First-principles data

[PBEsol] HfZrCSi (space group P4/mmm): volume = 16 Å³/atom
[r²SCAN+SOC] (100)-oriented Zr8Au surface (space group I4/mmm), thickness t = 14.3 Å (remark: doubtful: it includes the strain energy of another functional's geometry): surface energy = 1.8 J/m2
[HSE12] (110)-oriented Ta4GaB surface (space group P4/mcc), thickness t = 8.5 Å (remark: doubtful): density of states within about 0.2 eV of the Fermi level = 0.579 states/eV per atom
[PBEsol] CoPt4 (space group I4/mmm), Fe dopant on a Co site, substitution level 1/5: density of states within about 0.4 eV of the Fermi level = 1.232 states/eV per atom, spin polarisation near the Fermi level = -12.02 %, net spin moment of the cell = 14.89 μB, largest spin moment on one atom = 3.024 μB
[HSE06] (010)-oriented YAsS surface (space group Pnma), thickness t = 7.5 Å: calculated band gap = 1.0 eV
[PBEsol] Ru2Ir2Co (space group R3m), (11-20) surface, 6.7 Å film: work function = 4.6 eV
[r²SCAN+D3(BJ)] ScPoBr (space group Pmmn), neutral Po-on-Br antisite defect, 24-atom supercell, referenced to the pure elements: formation energy = 2.7 eV
[PBEsol] (10-10)-oriented CoAl6Ge2 surface (space group P-62m), thickness t = 17.2 Å: surface energy = 0.9 J/m2
[r²SCAN+D3(BJ)+SOC] (101)-oriented NaPoSe2 surface (space group I41/amd), thickness t = 5.3 Å (remark: doubtful): work function = 4.6 eV
[LDA] D019 WIr3, Y dopant on a W site, 25% Y substitution: density of states within about 0.4 eV of the Fermi level = 0.472 states/eV per atom
[r2SCAN] (111)-oriented Ni8N surface (space group Fm-3m), thickness t = 4.1 Å: surface energy = 2.1 J/m2
[optB86b-vdW] Sc3SeS2 (space group Immm): calculated band gap = 0.0 eV